formula; case; theory; remark; result
H_i defect in amorphous In-Ga-Zn oxide, cation ratio In:Ga:Zn = 1:4:1; 174-atom supercell, sample 8, EF at the CBM, referenced to ½H2; HSE06 (relaxed in HSE06); "a learned potential made the glass; the activation energy is too high, to judge by measurements"; combined formation (lowest) and long-range migration energy, E_f + Eb, in the +1 charge state 0.92 eV
interstitial H in amorphous In-Ga oxide (In:Ga = 1:1); 180-atom sample no. 1, Fermi level at the conduction band minimum, against ½H2; DD-PBE0; "a learned potential made the glass; the activation energy is too high, to judge by measurements"; combined formation (lowest) and long-range migration energy, E_f + Eb, in the +1 charge state 0.60 eV
low-density amorphous InGaZnO4 (mass density 5.24 g/cm³) containing an H_i defect; 168-atom supercell, sample 7, EF at the CBM, referenced to ½H2; HSE06 (relaxed in HSE06); "a learned potential made the glass; the activation energy is too high, to judge by measurements"; combined formation (lowest) and long-range migration energy, E_f + Eb, in the +1 charge state 0.40 eV
vacant O site in amorphous In–Zn oxide (In:Zn = 5:1); 174-atom supercell, sample 1, EF at the CBM, referenced to ½O2; HISS; "a learned potential made the glass; not checked against measurements"; combined formation (lowest) and long-range migration energy, E_f + Eb, in the +2 charge state 3.34 eV
vacant O site in amorphous Ga–Zn oxide (Ga:Zn = 5:1); 174-atom supercell, sample 4, EF at the CBM, referenced to ½O2; HSE06 (relaxed in HSE06); "a learned potential made the glass; not checked against measurements"; combined formation (lowest) and long-range migration energy, E_f + Eb, in the +2 charge state 5.36 eV
H_i defect in amorphous In-Ga-Zn oxide, cation ratio In:Ga:Zn = 3:1:2; 168-atom supercell, sample 1, EF at the CBM, referenced to ½H2; DFT-r2SCAN; "a learned potential made the glass; the activation energy is too high, to judge by measurements"; combined formation (lowest) and long-range migration energy, E_f + Eb, in the +1 charge state -0.43 eV
vacant O site in amorphous In–Ga oxide (In:Ga = 1:2); 180-atom supercell, sample 6, EF at the CBM, referenced to ½O2; DD-PBE0; "a learned potential made the glass; not checked against measurements; corrected for the glass's own relaxation"; combined formation (lowest) and long-range migration energy, E_f + Eb, in the +2 charge state 5.07 eV
an O vacancy in amorphous In-Ga-Zn oxide (In:Ga:Zn = 1:2:1); 171-atom sample no. 2, Fermi level at the conduction band minimum, against ½O2; DFT-HSE06; "a learned potential made the glass; not checked against measurements; corrected for the glass's own relaxation"; combined formation (lowest) and long-range migration energy, E_f + Eb, in the +2 charge state 3.33 eV